Calculated properties

Within DFT (r2SCAN), As$_{4}$Ba$_{3}$CuLa in Pmmn, No. 59 (no spin) is found to have a formation energy of -1.20 eV/atom. Within DFT (r2SCAN), triclinic Nd2CuTiO6 in No. 2 is found to have a formation energy of -3.03 eV/atom. Within DFT (r2SCAN), Ti3B2 in P4/mbm is found to have a formation energy of -0.64 eV/atom. Within DFT (r2SCAN), CoMg$_{2}$ in Fm$\bar{3}$m, No. 225 is found to have a formation energy of 0.45 eV/atom. Fe$_{8}$Ge$_{8}$LiMg$_{7}$ in P4mm, No. 99 was studied in DFT (r2SCAN), where its formation energy equals -0.16 eV/atom. FO$_{4}$Sr$_{2}$V in P$\bar{1}$, No. 2 was studied in DFT (r2SCAN), where its formation energy equals -3.31 eV/atom. Within DFT (r2SCAN), AsCo$_{4}$GeMn$_{2}$ in P4/mmm, No. 123 is found to have a formation energy of -0.24 eV/atom. Within DFT (r2SCAN), CrIr$_{2}$Ti in I4/mmm, No. 139 is found to have a formation energy of -0.61 eV/atom. AlF$_{7}$Hf in P$\bar{1}$, No. 2 was studied in r²SCAN+rVV10, where its formation energy equals -4.01 eV/atom. BaCoO$_{4}$Pt in P4/mbm, No. 127 was studied in r²SCAN+U, where its formation energy equals -1.40 eV/atom. Within r²SCAN+rVV10, CuRuO4 in P2/c is found to have a formation energy of -0.92 eV/atom. Ni7B in C2/m was studied in DFT (r2SCAN), where its formation energy equals -0.09 eV/atom.